Calculated properties

r2SCAN0 predicts that triclinic Al16Hf7PO39N [P1] has a density of 5.61 g cm⁻³ and a formation energy with respect to competing phases of 141 meV per atom.
r2SCAN+D4 predicts that UVO3(AsO4)(SeO4) [P-1] has a density of 4.27 g cm⁻³.
r2SCAN+rVV10 predicts that orthorhombic barium bismuth oxide (Ba3Bi2O) [Cmcm] has a density of 6.67 g cm⁻³, a formation energy with respect to competing phases of 58 meV per atom, an energy of cohesion of 4.09 eV/atom and a N(EF) of 0.19 per eV per atom.
r2SCAN+rVV10 predicts that triclinic TlBi4V5W4O32 [P1] has a density of 7.24 g cm⁻³, a formation energy with respect to competing phases of 38 meV per atom and an energy of cohesion of 5.67 eV/atom.
r²SCAN predicts that BaZn2B3As2N3 [P321] has a density of 4.16 g cm⁻³, a formation energy with respect to competing phases of 114 meV per atom and an energy of cohesion of 4.99 eV/atom.
r2SCAN+rVV10 gives tetragonal Li4Al3Sb2Te2I3 [I-4m2] a density of 3.87 g cm⁻³, a formation energy with respect to competing phases of 11 meV per atom and an energy of cohesion of 3.21 eV/atom.
r²SCAN gives orthorhombic gallium rhenium oxide (GaReO5) [Pnma] a density of 3.69 g cm⁻³, a formation energy with respect to competing phases of 129 meV per atom and an energy of cohesion of 5.21 eV/atom.
r2SCAN+rVV10 gives trigonal ordered AlSb0.5As0.5 [P3m1] a density of 4.02 g cm⁻³, a formation energy with respect to competing phases of 51 meV per atom and an energy of cohesion of 3.71 eV/atom.
r²SCAN gives hexagonal calcium copper bismuth phosphide (Ca8Cu8BiP7) [P-6m2] a density of 4.53 g cm⁻³, a formation energy with respect to competing phases of 33 meV per atom, an energy of cohesion of 3.99 eV/atom and a N(EF) of 0.05 per eV per atom.
r2SCAN+rVV10 predicts that orthorhombic PoTe2 [Pnnm] has a density of 6.55 g cm⁻³ and an energy of cohesion of 2.46 eV/atom.
r²SCAN gives tetragonal nickel platinum telluride (Ni7Pt4Te) [P4/mmm] a density of 14.06 g cm⁻³, a formation energy with respect to competing phases of 93 meV per atom, an energy of cohesion of 4.85 eV/atom and a N(EF) of 0.88 per eV per atom.
r²SCAN gives tetragonal intermetallic HfPt5In2 [I4/mmm] a density of 17.12 g cm⁻³, a formation energy with respect to competing phases of 98 meV per atom, an energy of cohesion of 5.73 eV/atom and a N(EF) of 0.15 per eV per atom.
r2SCAN+rVV10 predicts that tetragonal potassium selenide (KSe2) [I4/mcm] has a density of 3.60 g cm⁻³, a formation energy with respect to competing phases of 119 meV per atom, an energy of cohesion of 2.79 eV/atom and a N(EF) of 1.10 per eV per atom.
r2SCAN+U+rVV10 gives CoO2 [P-31m] a density of 3.04 g cm⁻³ and a formation energy with respect to competing phases of 460 meV per atom.
r²SCAN gives tetragonal intermetallic VW6Tl [P4/nmm] a density of 16.56 g cm⁻³, a formation energy with respect to competing phases of 155 meV per atom, an energy of cohesion of 6.72 eV/atom and a N(EF) of 0.52 per eV per atom.
r²SCAN gives tetragonal zirconium tin silicide (Zr5Sn2Si) [I4/mcm] a density of 7.06 g cm⁻³, a formation energy with respect to competing phases of -3 meV per atom, an energy of cohesion of 5.68 eV/atom and a N(EF) of 0.63 per eV per atom.
r2SCAN+rVV10 predicts that orthorhombic TlVO3 (thallium metavanadate) [Pbcm] has a density of 6.24 g cm⁻³, a formation energy with respect to competing phases of 4 meV per atom and an energy of cohesion of 5.27 eV/atom. Experimentally, it has a density of 6.09 g/cm³ (290 K).
r²SCAN gives tetragonal ordered Sc9Co4Ga2Ge0.5Si0.5 [P4/mmm] a density of 4.83 g cm⁻³, a formation energy with respect to competing phases of 74 meV per atom, an energy of cohesion of 4.50 eV/atom and a N(EF) of 0.49 per eV per atom.
r²SCAN predicts that Pd2Sc2Se3 [R-3m] has a density of 6.50 g cm⁻³, a formation energy with respect to competing phases of 199 meV per atom and an energy of cohesion of 4.62 eV/atom.
r2SCAN+rVV10 predicts that Li3TaTe4 [P-43m] has a density of 4.27 g cm⁻³, a formation energy with respect to competing phases of 91 meV per atom and an energy of cohesion of 3.64 eV/atom.
r²SCAN predicts that Ni2AlSi [P4/mmm] has a density of 6.35 g cm⁻³, a formation energy with respect to competing phases of 49 meV per atom, an energy of cohesion of 4.93 eV/atom and a N(EF) of 0.23 per eV per atom.
r2SCAN+rVV10 predicts that orthorhombic strontium protactinium nitride (Sr2PaN3) [Fddd] has a density of 7.23 g cm⁻³, a formation energy with respect to competing phases of -111 meV per atom and an energy of cohesion of 5.71 eV/atom.
r²SCAN predicts that rhombohedral manganese iron silicide (MnFe5Si4) [R-3m] has a density of 7.13 g cm⁻³, a formation energy with respect to competing phases of 38 meV per atom, an energy of cohesion of 4.77 eV/atom and a N(EF) of 0.27 per eV per atom.
r²SCAN gives Rb5Nb12O32 [P2/m] a density of 4.44 g cm⁻³, a formation energy with respect to competing phases of 4 meV per atom, an energy of cohesion of 6.33 eV/atom and a N(EF) of 0.11 per eV per atom.